At the HSE06 level, Cs₄ZnCd₃As₄ (I-42m, No. 121) shows a calculated electronic band gap of 0.74 eV.
According to HISS, the (110) surface of CeAgCd2 (Fm-3m) (5.0 Å film) has an electronic DOS in a window of about ±0.2 eV centered on the Fermi energy of 0.253 states/eV per atom, a spin polarization near the Fermi level of 21.66 % and a largest atomic spin magnetic moment of 1.005 μ_B.
At the PBEsol level, substitutional Li on the Zn site (LiZn) in LaPdZn (Pnma, No. 62) (substituted fraction x = 1/8) shows an electronic DOS in a window of about ±0.4 eV centered on the Fermi energy of 0.660 states/eV per atom.
At the HSE06 level, ScHfN₂ (P4/mmm, No. 123) shows a calculated electronic band gap of 0.00 eV.
At the r2SCAN level, Ta₂Pt₉Ag (P4/mmm, No. 123) shows a lattice constant a of 3.984 Å and a c of 11.83 Å.
According to EV93, Zn substituting for Fe (site 2 of 2) in HFeO2 (P1) (1 in 16) has a net spin magnetisation per cell of 2.008 μ_B and a largest atomic spin magnetic moment of 3.874 μ_B.
At the PBEsol+D3 level, a neutral Sb vacancy (VSb) in Cs₃Rb₂CuSb₂ (R-3m, No. 166) (32 atoms per supercell) (remark: doubtful) shows a net spin magnetisation per cell of 0.245 μ_B and a largest atomic spin magnetic moment of 0.025 μ_B.
At the TASK level, Hf₃TiS₈ (R-3m, No. 166) shows a direction-averaged hole mass mh (harmonic mean) of 0.390 m_e.
At the GAM level, substitutional Fe on the Cu site (FeCu) (site 2 of 5) in Y₂Cu₇Al (P-4m2, No. 115) (substituted fraction x = 1/28) (remark: doubtful) shows a ΔE_sub of 1.96 eV.
According to HSE06, chalcopyrite ZnGeP2 (I-42d) has a calculated width of the largest electronic gap close to EF of 1.907 eV and a calculated E_gap (HOMO-LUMO) of 1.907 eV. In experiments on it, the band gap is 2.2 eV (chalcopyrite, 298 K).
At the PET-OMat-S (machine-learned potential) level, Li3CeBiAs (C2/m) shows a shear modulus (VRH average) of 31.96 GPa, a polycrystalline Young's modulus (Hill) of 75.74 GPa, a highest Gamma-point phonon wavenumber of the calculated cell of 412.7 cm-1, a ΔE_mix vs. P-3m1 Li₃CeAs₂ and P-3m1 Li₃CeBi₂ of 21.34 meV atom⁻¹, a Poisson's ratio (Voigt–Reuss–Hill average) of 0.185 and a longitudinal wave speed cL in a polycrystal of 3.779 km s⁻¹.
At the r2SCAN level, Ta substituting for Y in Y2Pd4InGe3 (C222) (1 in 6) shows a doped-site bond distance d_avg, averaged over the 16 nearest neighbours of 3.151 Å and a relative change in volume per atom of -1.650 %.